Simulation summary

NpMgLi2Se4 (space group #10) was studied in DFT (r2SCAN), where its volume equals 22.2 Å^3/atom.
InScBa (space group #129) was studied in DFT (r2SCAN), where its bulk modulus B equals 32 GPa.
PuCaF6 (space group #166) was studied in r2SCAN+U, where its magnitude of the Pu spin magnetic moment with spin-orbit coupling equals 3.35 μ_B and its total spin moment (SOC included) equals 3.84 μB per formula unit.
Fe8WSc3 (space group #160) was studied in DFT (r2SCAN), where its PDOS(E_F) of scandium 3d orbitals per eV per atom of Sc equals 0.27, its PDOS(E_F) of tungsten 5d orbitals per eV per atom of W equals 1.15 and its PDOS(E_F) of iron 3d orbitals per eV per atom of Fe equals 0.42.
Within r2SCAN+rVV10, ordered Sc2Te2.5Se0.5 (space group #12) is found to have an Im ε_inter at ħω = 0.5 eV of 1.4, an Im ε_inter at ħω = 0.75 eV of 0.53, an Im ε_inter at ħω = 1 eV of 0.53, an Im ε_inter at ħω = 1.25 eV of 2.4, an Im ε_inter at ħω = 1.5 eV of 9.2 and an Im ε_inter at ħω = 2 eV of 15.
Se2S (space group P1) was studied in r2SCAN+rVV10, where its stiffness coefficient c45 equals 1.3 GPa, its stiffness coefficient c46 equals 1.0 GPa and its stiffness coefficient c56 equals 2.1 GPa.
C16H10N4O5 (space group #15) was studied in r2SCAN + SOC, where its bandgap (r2SCAN, SOC included) equals 2.68 eV.
ordered LaGa1.5Al2.5 (space group #72) was studied in DFT (r2SCAN), where its R(450 nm) equals 60 %, its R(550 nm) equals 60 %, its R(633 nm) equals 61 % and its R(650 nm) equals 61 %.